Simulation summary

1. C13H8N2O5 (Fdd2): r2SCAN+rVV10 electron mass (along a) 2.2 m_e, electron mass (along b) 3.0 m_e, electron mass (along c) 8.5 m_e